Calculated properties

With PBE0-D3(BJ)//ωB97X-D3(BJ), we obtain for the reaction B(GeH3)Cl2(g) → BCl2(g) + GeH3(g) (remark: not checked against measurements) a 0 K bond dissociation energy of 3.37 eV.

With PBE0-D3(BJ)//ωB97X-D3(BJ), we obtain for the reaction Ni(O2CH)2(g) → Ni(O2CH)(g) + O2CH(g) (remark: not checked against measurements; a ground state's spin is unsure) a 0 K bond dissociation energy of 4.09 eV.

With ωB97M-V//ωB97X-D3(BJ), we obtain for the gas-phase dissociation Au(CNMe) → Au + CNMe (CNMe: methyl isocyanide) (remark: not checked against measurements) a 0 K bond dissociation energy of 0.84 eV.

Calculations on the gas-phase dissociation Ir(MeCp)(C4H6) → Ir(MeCp) + 1,3-C4H6 (ligand: butadiene) with B2GP-PLYP-D3(BJ)//ωB97X-D3(BJ) (remark: not checked against measurements) yield a 0 K bond dissociation energy of 5.07 eV.

With r2SCAN-D4//ωB97X-D3(BJ), we obtain for the gas-phase dissociation HfCl4(PMe3) → HfCl3(PMe3) + Cl (remark: not checked against measurements) a 0 K bond dissociation energy of 5.06 eV.

Calculations on the gas-phase dissociation GaCl2(OCH2CF3) → GaCl2 + OCH2CF3 with r2SCAN-D4//ωB97X-D3(BJ) (remark: not checked against measurements) yield a 0 K bond dissociation energy of 3.57 eV.

Calculations on the reaction SnH2(CO)(g) → SnH2(g) + CO(g) with CCSD(T)//ωB97X-D3(BJ) (remark: not checked against measurements) yield a 0 K bond dissociation energy of 0.38 eV.

Calculations on the gas-phase dissociation Sn(dmamp)2 → Sn(dmamp) + dmamp (dmamp: 1-dimethylamino-2-methyl-2-propoxo) with r2SCAN-D4//ωB97X-D3(BJ) (remark: not checked against measurements) yield a 0 K bond dissociation energy of 3.65 eV.

With PBE0-D3(BJ)//ωB97X-D3(BJ), we obtain for the gas-phase dissociation SnFBr → SnF + Br (remark: not checked against measurements) a 0 K bond dissociation energy of 3.50 eV.

Calculations on the gas-phase bond fission of WHF4 yielding WHF3 + F with r2SCAN-D4//ωB97X-D3(BJ) (remark: not checked against measurements) yield a 0 K bond dissociation energy of 5.13 eV.

Calculations on the gas-phase dissociation GaMe(OiPr) → GaMe + OiPr with ωB97M-V//ωB97X-D3(BJ) (remark: not checked against measurements) yield a 0 K bond dissociation energy of 2.27 eV.

Calculations on the reaction As(SiH3)2(g) → As(SiH3)(g) + SiH3(g) with CCSD(T)//ωB97X-D3(BJ) (remark: not checked against measurements) yield a 0 K bond dissociation energy of 2.59 eV.

Calculations on the gas-phase dissociation SnMeBr → SnBr + CH3 with PBE0-D3(BJ)//ωB97X-D3(BJ) (remark: not checked against measurements) yield a 0 K bond dissociation energy of 2.29 eV.

With r2SCAN-D4//ωB97X-D3(BJ), we obtain for the gas-phase dissociation Zn(NEt2)2 → Zn(NEt2) + NEt2 (remark: not checked against measurements) a 0 K bond dissociation energy of 2.93 eV.

Calculations on the gas-phase dissociation AlMeF2 → AlMeF + F with CCSD(T)//ωB97X-D3(BJ) (remark: not checked against measurements) yield a 0 K bond dissociation energy of 6.86 eV.

Calculations on the gas-phase dissociation C3F8 → n-C3F7 + F (parent molecule: octafluoropropane) with B2GP-PLYP-D3(BJ)//ωB97X-D3(BJ) (remark: not checked against measurements) yield a 0 K bond dissociation energy of 5.18 eV.

With ωB97M-V//ωB97X-D3(BJ), we obtain for the gas-phase bond fission of RuCl2Br2 yielding RuClBr2 + Cl (remark: not checked against measurements) a 0 K bond dissociation energy of 2.42 eV.

Calculations on the gas-phase dissociation Sn(tBu) → Sn + tBu with PBE0-D3(BJ)//ωB97X-D3(BJ) (remark: not checked against measurements; an atom's spin-orbit lowering may be too small) yield a 0 K bond dissociation energy of 1.68 eV.

Calculations on the gas-phase dissociation InH2(NEt2) → InH2 + NEt2 with PBE0-D3(BJ)//ωB97X-D3(BJ) (remark: not checked against measurements) yield a 0 K bond dissociation energy of 2.51 eV.

With PBE0-D3(BJ)//ωB97X-D3(BJ), we obtain for the gas-phase bond fission of CHFCl2 yielding CHCl2 + F (remark: not checked against measurements) a 0 K bond dissociation energy of 4.48 eV.

With PBE0-D3(BJ)//ωB97X-D3(BJ), we obtain for the gas-phase dissociation GeMe3(vinyl) → GeMe3 + C2H3 (remark: not checked against measurements) a 0 K bond dissociation energy of 3.66 eV.

Calculations on the gas-phase dissociation SrCp → Sr + Cp with ωB97M-V//ωB97X-D3(BJ) (remark: not checked against measurements) yield a 0 K bond dissociation energy of 2.87 eV.

With PBE0-D3(BJ)//ωB97X-D3(BJ), we obtain for the gas-phase diatomic ReO dissociating to Re + O (remark: not checked against measurements; a ground state's spin is unsure; lacks the spin-orbit correction) a 0 K bond dissociation energy of 4.96 eV.

Calculations on the gas-phase bond fission of ReI4 yielding ReI3 + I with B2GP-PLYP-D3(BJ)//ωB97X-D3(BJ) (remark: not checked against measurements) yield a 0 K bond dissociation energy of 2.55 eV.

With B2GP-PLYP-D3(BJ)//ωB97X-D3(BJ), we obtain for the gas-phase diatomic SbF dissociating to Sb + F (remark: not checked against measurements) a 0 K bond dissociation energy of 4.12 eV.

Calculations on the gas-phase dissociation AlMe(NiPr2) → Al(NiPr2) + CH3 with B2GP-PLYP-D3(BJ)//ωB97X-D3(BJ) (remark: not checked against measurements) yield a 0 K bond dissociation energy of 1.61 eV.

Calculations on Rh–C2H4 bond cleavage in gas-phase Rh(C2H4) with B2GP-PLYP-D3(BJ)//ωB97X-D3(BJ) (remark: not checked against measurements; a ground state's spin is unsure; an atom's spin-orbit lowering may be too small) yield a 0 K bond dissociation energy of 1.87 eV.

With PBE0-D3(BJ)//ωB97X-D3(BJ), we obtain for the gas-phase dissociation SnMeBr3 → SnBr3 + CH3 (remark: not checked against measurements) a 0 K bond dissociation energy of 2.67 eV.

With PBE0-D3(BJ)//ωB97X-D3(BJ), we obtain for the gas-phase dissociation ZrCp2 → ZrCp + Cp (remark: not checked against measurements; a ground state's spin is unsure) a 0 K bond dissociation energy of 4.73 eV.

Calculations on the gas-phase bond fission of SiH2FI yielding SiH2I + F with ωB97M-V//ωB97X-D3(BJ) (remark: not checked against measurements) yield a 0 K bond dissociation energy of 6.43 eV.

With ωB97M-V//ωB97X-D3(BJ), we obtain for the gas-phase dissociation BH2(NHMe) → BH2 + NHMe (remark: not checked against measurements) a 0 K bond dissociation energy of 5.91 eV.

Calculations on the gas-phase dissociation GaCpMe → GaMe + Cp with PBE0-D3(BJ)//ωB97X-D3(BJ) (remark: not checked against measurements) yield a 0 K bond dissociation energy of 1.31 eV.